Calculated properties

When intermetallic CaAu₂Sn₇ (I4/mmm, no. 139) (uniaxial strain ε = +1.5% along [001]) is calculated with r²SCAN (remark: doubtful), the E_strained − E_unstrained is 0.549 meV atom⁻¹. When δ-AuSn (P6₃/mmc, no. 194) ((0001) plane strained biaxially by -2%) is calculated with LAK (remark: doubtful), the E_strained − E_unstrained is 4.552 meV atom⁻¹. We ran r²SCAN+D3(BJ) on C₁₈H₈N₄O₂ (C2/m, no. 12) (uniaxial strain ε = +1% along [100]) and found that its E_strained − E_unstrained is 0.028 meV atom⁻¹ and its tension-positive uniaxial stress is 0.113 GPa. We ran PET-OMAD-S+D3(BJ) (machine-learned potential) on In3Al2B3P8 (P222) (+2% biaxial strain in the (010) plane) and found that its E_strained − E_unstrained is 6.167 meV atom⁻¹ and its mean biaxial stress (tension positive) is 2.687 GPa. We ran SevenNet-l3i5 (machine-learned potential) on iridium germanide (IrGe₄) (P3₁21, no. 152) (uniaxial strain ε = -1% along [112̄0]) and found that its E_strained − E_unstrained is 0.302 meV atom⁻¹ and its tension-positive uniaxial stress is -0.537 GPa. When zinc selenide (ZnSe) (P6₃mc, no. 186) (uniaxial strain ε = -1.6% along [112̄0]) is calculated with PET-MAD-S 1.6+D3(BJ) (machine-learned potential), the E_strained − E_unstrained is 1.569 meV atom⁻¹ and the tension-positive uniaxial stress is -1.389 GPa. We ran GGA-PBEsol on In₅GaN₂As₄ (Cm, no. 8) ((010) plane strained biaxially by -1%) and found that its E_strained − E_unstrained is 1.685 meV atom⁻¹ and its mean biaxial stress (tension positive) is -1.095 GPa. We ran r²SCAN+rVV10 on manganese sulfide (MnS₂) (P6₃mc, no. 186) ((0001) plane strained biaxially by -2.4%) (remark: doubtful) and found that its E_strained − E_unstrained is 11.05 meV atom⁻¹. When intermetallic Mn₅Fe (Cm, no. 8) (+1.6% biaxial strain in (100), no Poisson relaxation) is calculated with PET-OMat-S (machine-learned potential), the E_strained − E_unstrained is 7.030 meV atom⁻¹ and the mean biaxial stress (tension positive) is 6.185 GPa. When powellite (CaMoO₄) ((001) plane strained biaxially by -1%) is calculated with SevenNet-0 (machine-learned potential), the E_strained − E_unstrained is 1.169 meV atom⁻¹ and the mean biaxial stress (tension positive) is -1.410 GPa. When Ga₅N₄P (I4̄m2, no. 119) ((001) plane strained biaxially by +0.5%) is calculated with SevenNet-0 (machine-learned potential), the E_strained − E_unstrained is 0.324 meV atom⁻¹ and the mean biaxial stress (tension positive) is 0.766 GPa. When ordered Cs₀.₅Na₀.₅Br (P4/nmm, no. 129) ((001) plane strained biaxially by -0.75%) is calculated with r²SCAN, the E_strained − E_unstrained is 0.601 meV atom⁻¹ and the mean biaxial stress (tension positive) is -0.303 GPa. We ran GFN1-xTB (tight binding) on ordered Sn₀.₁₂₅Ge₀.₈₁₂₅Si₀.₀₆₂₅ (P3m1, no. 156) (strained +3.6% in shear between [0001] and [112̄0]) and found that its E_strained − E_unstrained is 2.479 meV atom⁻¹ and its tangential stress is 0.874 GPa. When Sr2Zn3Ga4Si (P-4m2) (+0.8% biaxial strain in the (001) plane) is calculated with PET-MAD-S 1.6 (machine-learned potential), the E_strained − E_unstrained is 0.644 meV atom⁻¹ and the mean biaxial stress (tension positive) is 0.638 GPa. When Sn₃Zr₂SSe₉ (P3m1, no. 156) (+3% strain along the [112̄0] axis, no transverse cell relaxation) is calculated with rev-vdW-DF2, the E_strained − E_unstrained is 6.958 meV atom⁻¹ and the tension-positive uniaxial stress is 2.861 GPa. We ran SevenNet-l3i5 (machine-learned potential) on intermetallic MgLa₃Ce₃Sn (P4̄m2, no. 115) ((110) plane strained biaxially by +2%) and found that its E_strained − E_unstrained is 3.846 meV atom⁻¹ and its mean biaxial stress (tension positive) is 0.994 GPa. We ran PET-MAD-S 1.6 (machine-learned potential) on InGa3PSb3 (Amm2) (+3% biaxial strain in the (100) plane) and found that its E_strained − E_unstrained is 16.32 meV atom⁻¹ and its mean biaxial stress (tension positive) is 2.988 GPa. We ran PET-OMAD-S (machine-learned potential) on sodium bismuth titanium oxide (NaBiTi₂O₆) (R3, no. 146) ((0001) plane strained biaxially by -2.4%) and found that its E_strained − E_unstrained is 13.77 meV atom⁻¹ and its mean biaxial stress (tension positive) is -8.195 GPa. We ran MACE-MPA-0+D3(BJ) (machine-learned potential) on NbOBrI₂ (C2/m, no. 12) ((010) plane strained biaxially by +1%) and found that its E_strained − E_unstrained is 0.547 meV atom⁻¹ and its mean biaxial stress (tension positive) is 0.274 GPa. When orthorhombic BaSiO₃ ((001) plane strained biaxially by +2.4%) is calculated with PET-OMAD-S (machine-learned potential), the E_strained − E_unstrained is 6.844 meV atom⁻¹ and the mean biaxial stress (tension positive) is 2.761 GPa. We ran GFN1-xTB (tight binding) on Pb₇STe₆ (C2/m, no. 12) ((001) plane strained biaxially by +0.5%) and found that its E_strained − E_unstrained is 0.560 meV atom⁻¹ and its mean biaxial stress (tension positive) is 0.620 GPa. We ran GGA-PBEsol on FeSi-type RuSi (P2₁3, no. 198) ((111) plane strained biaxially by +0.75%) and found that its E_strained − E_unstrained is 2.102 meV atom⁻¹ and its mean biaxial stress (tension positive) is 3.444 GPa. We ran HSE on vanadium tungsten silicide (V₂WSi₆) (C222, no. 21) (uniaxial strain ε = -2% along [001]) (remark: doubtful) and found that its E_strained − E_unstrained is 7.822 meV atom⁻¹. We ran rev-vdW-DF2 on SnGeSTe (Pm) (-1.5% uniaxial strain along [010]) and found that its E_strained − E_unstrained is 0.954 meV atom⁻¹ and its tension-positive uniaxial stress is -0.755 GPa.